Within GW (G₀W₀@PBE), In4Se3S (P3m1) is found to have a calculated E_g of 0.96 eV.